1. Ag2Cu2PI in P4mm: DFT (r2SCAN) E_form -0.02 eV atom⁻¹
2. Li3BiO4 in Pmn2_1: DFT (r2SCAN) (remark: doubtful: it includes the strain energy of another functional's geometry) E_form -1.68 eV atom⁻¹
3. PdNiGeSi in Pmn21: DFT (r2SCAN) (remark: doubtful: it includes the strain energy of another functional's geometry) E_form -0.36 eV atom⁻¹
4. PtNi3PbSi in P3m1: vdW-DF2 (remark: doubtful: it includes the strain energy of another functional's geometry) E_form 0.15 eV atom⁻¹